First-principles data

With HSE06 on r2SCAN geometries, we obtain for an O atom (bonded to 3 In and 1 Ga at 1.85 to 2.41 Å) in amorphous indium gallium zinc oxide with an atomic ratio of In:Ga:Zn = 3:2:1 (defect-free, quenched sample 4) (remark: such values missed their lab check; a learned potential made the glass) a quadrupole coupling C_Q of ¹⁷O of 2.67 MHz.
With ωB97M-V/C-PCM//B3LYP-D4, we obtain for oxidation of the SiF₃-H Si-H bond by H₂O₂ in F⁻-containing aqueous solution (3 further explicit waters, etchant at 1 mol/L, its parts already together, multistep oxidation) (remark: this method missed its lab check; the change with temperature is unreliable) a log10 of the Eyring rate per bond in s⁻¹ (80 °C, 1 mol/L of preassociated etchant) of 1.7.
Calculations on interstitial carbon near the 4H-SiC(112̄0)/SiO₂ interface (0.7 Å into the 4H-SiC from interface 2, bonded to 1 C + 3 Si at charge +2, bonded to 1 C + 3 Si at charge -2) with HSE06 (remark: one site in one model; includes a wider rearrangement of the stack; the defect moves or rebonds away from this site; its depth differs with its charge; this method missed its lab check) yield a transition level above valence band of 4H-SiC (+1/0) of 1.07 eV, a transition level below conduction band of 4H-SiC (+1/0) of 2.07 eV, a transition level above valence band of amorphous SiO2 (+1/0) of 3.18 eV and a transition level below conduction band of amorphous SiO2 (+1/0) of 4.29 eV.
With ωB97M-V//r2SCAN+rVV10, we obtain for the ligand transfer F* + Al(CH3)3 → CH3* + AlF(CH3)2, which hands CH3 to a top In atom (originally bonded to 3 O and 3 F; already with 2 CH3 in place of as many F; already 2.7 Å from its original site) on fluorinated bixbyite In₂O₃(111), F areal density 3.4 × 10¹⁴ cm⁻² (1.78 nm² cell) (remark: r2SCAN+rVV10 missed its lab check on barriers; a higher saddle may lie on the way; other bonds change too) a reverse barrier (from the adsorbed products) of 2.42 eV.
Calculations on tetragonal (P42/nmc) HfO₂ co-doped with 6.25 at.% Y and 6.25 at.% V (cation basis) (stress-free, one quasi-random Hf28Y2V2O64 cell) with r2SCAN+rVV10 (remark: the tetragonal cell is distorted, and is tetragonal only on average) yield a volume per cation site of 33.37 Å³.
With rev-vdW-DF2, we obtain for MeCp-covered Rh(100) (1.16 nm² cell) (remark: not checked against measurements) a mean formation energy per adsorbate (0.9 per nm², against CH4(g) and H2(g)) of 3.59 eV, a mean formation energy per adsorbate (1.7 per nm², against CH4(g) and H2(g)) of 3.65 eV, a mean formation energy per adsorbate (2.6 per nm², against CH4(g) and H2(g)) of 3.88 eV and a mean formation energy per adsorbate (3.4 per nm², against CH4(g) and H2(g)) of 4.27 eV.
With LAK on r2SCAN geometries, we obtain for an O atom (bonded to 2 Ga and 1 Zn; 3.02 Å from the defect) at an O vacancy holding one H (charge +1; as H on metal; the missing O was bonded to 3 Ga; nearest metals Ga at 1.7 Å, Ga at 2.1 Å, Ga at 3.0 Å, Ga at 3.0 Å and Zn at 3.1 Å) in a-GaZnO (Ga:Zn = 2:1) (remark: such values missed their lab check; a learned potential made the glass) a quadrupole coupling C_Q of ¹⁷O of 5.55 MHz.
Calculations on the H–Cl complex (Hᵢ–Cl_Se) in 2H-WSe₂ (No. 194) (2H polytype, at the measured lattice, charge 0, Cs symmetry, local vibrational mode: the 3rd highest of 3, a bend or wag of H across its bonds to W and Cl) with HSE06 yield a harmonic wavenumber of 684 cm-1.
With HSE06-D3(BJ)//r2SCAN+rVV10, we obtain for the reaction N-AlCl2* + NH3 + NH3 → N-AlCl(NH2)* + NH3·HCl (co-reactant's ligand exchange; following N-H* + AlCl3 → N-AlCl2* + HCl; the grafted Al is bonded to one N and two NH2 of the surface) on NH₂/H-terminated AlN(101̄0) (one NH₂ per surface Al, one H per surface N) (0.93 nm² cell) (remark: r2SCAN+rVV10 missed its lab check on barriers) an activation barrier (from the adsorbed state) of 0.94 eV, a transition-state energy (relative to the separated reactants) of -0.02 eV and a reverse barrier (from an intermediate) of 0.83 eV.
Calculations on gaseous NbF4(NHtBu) (name: (tert-butylamido)tetrafluoroniobium) with r2SCAN-D4//ωB97X-D3(BJ) (remark: not checked against measurements; the ion is at best metastable) yield an adiabatic ionization energy of 8.77 eV.
Calculations on an In atom (neighbours O at 2.10, 2.12, 2.15, 2.18 and 2.23 Å; nearest metal In at 3.04 Å; 2.2 Å from the defect) at an O vacancy with one H 3.6 Å away (charge 0; as H on metal; the missing O was bonded to 4 In; the metals nearest to the vacant site are In at 2.0 Å, In at 2.2 Å, In at 2.4 Å, In at 2.5 Å and In at 3.5 Å) in a-InZnO (In:Zn = 5:1) with HSE06 on r2SCAN geometries (remark: not checked against measurements; a learned potential made the glass; it may ionize in a larger cell; this method's Ga and In couplings were 30 to 70% too small in two measured radicals; the isotropic part lacks core polarization; this form is never the stable one in HSE06) yield an isotropic ¹¹⁵In hyperfine coupling of 864 MHz, a principal ¹¹⁵In hyperfine value (smallest in size) of 825 MHz, a principal ¹¹⁵In hyperfine value (middle in size) of 826 MHz and a principal ¹¹⁵In hyperfine value (largest in size) of 940 MHz.
Calculations on the breaking of the Ge-O bond in a cluster model of SiGe, GeH(SiH₃)₂-OH, by HF with H₃O⁺ participation in the aqueous phase (3 further explicit waters, etchant at 1 mol/L, its parts already together, associative path) with r2SCAN-D4/SMD//B3LYP-D4 (remark: this method missed its lab check; a structure keeps a stray imaginary mode) yield a Gibbs energy of the reactant complex relative to the separated reactants (25 °C) of 13.6 kJ/mol.
Calculations on gaseous Al(acac) (name: (acetylacetonato)aluminium) with G0W0@ωB97X-D3(BJ)//ωB97X-D3(BJ) (remark: not checked against measurements) yield a binding energy of occupied level 20 (counted from the highest, with levels of like energy grouped) of 32.1 eV.
Calculations on CH₃Br adsorbed on the Si-terminated HfSi(210) surface (b < c < a) with rev-vdW-DF2 (remark: this method missed its lab check on binding energies) yield a harmonic free energy of adsorption at 10 Pa (200 °C) of 0.25 eV, a harmonic free energy of adsorption at 10 Pa (300 °C) of 0.47 eV and a harmonic free energy of adsorption at 10 Pa (400 °C) of 0.69 eV.
With transition-state theory on rev-vdW-DF2//r2SCAN+rVV10, we obtain for the reaction O-SiH2(OH)* + H2O → O-SiH(OH)2* + H2 (co-reactant's ligand exchange; following O-H* + SiH2(NEt2)2 → O-SiH2(NEt2)* + HNEt2 and then O-SiH2(NEt2)* + H2O → O-SiH2(OH)* + HNEt2; the grafted Si is bonded to one O of the surface) on α-cristobalite SiO₂(101) with a single-silanol density of 4.9 nm⁻² (1.63 nm² cell) (remark: r2SCAN+rVV10 missed its lab check on barriers; a higher saddle may lie on the way) a log10 of the rate of crossing the barrier in s⁻¹ (from the gas at 1 Torr, per free site, 100 °C) of -8.1, a log10 of the rate of crossing the barrier in s⁻¹ (from the gas at 1 Torr, per free site, 200 °C) of -6.4, a log10 of the rate of crossing the barrier in s⁻¹ (from the gas at 1 Torr, per free site, 300 °C) of -5.3, a log10 of the rate of crossing the barrier in s⁻¹ (from the gas at 1 Torr, per free site, 400 °C) of -4.5, a log10 of the rate constant of crossing the barrier in s⁻¹ (from the adsorbed state, 100 °C) of -6.0 and a log10 of the rate constant of crossing the barrier in s⁻¹ (from the adsorbed state, 200 °C) of -2.5.
Calculations on a single Cr adatom at a close-packed step of Ni(100) with transition-state theory on r2SCAN+rVV10 with RPBE's prefactor (remark: this method missed its lab check on barriers; the prefactor is assumed, and may be tenfold off) yield a rate per path of descending the step by exchange (25 °C) of 0.00035 s⁻¹, a rate per path of descending the step by exchange (100 °C) of 0.56 s⁻¹, a rate per path of descending the step by exchange (250 °C) of 2500 s⁻¹ and a rate per path of descending the step by exchange (400 °C) of 270000 s⁻¹.